Computed values

amorphous oxide of In and Zn in the atomic ratio 1:2, In atom (bonded to 5 O; 3.98 Å from the defect) at an O vacancy holding one H (charge +1; as H on metal; the missing O was bonded to 2 In and 2 Zn; nearest metals Zn at 1.9 Å, In at 2.0 Å, Zn at 2.3 Å, In at 2.4 Å and Zn at 3.3 Å)
functional: r2SCAN
remark: not checked against measurements; a learned potential made the glass; without the cell's charged background, about 0.2 eV higher per unit of positive charge; with the core hole its sign may differ
In 1s binding energy shift without final-state effects, relative to the In average in the defect-free film: -0.13 eV
initial-state ΔBE(In 1s) vs. the same atom without the defect: 0.10 eV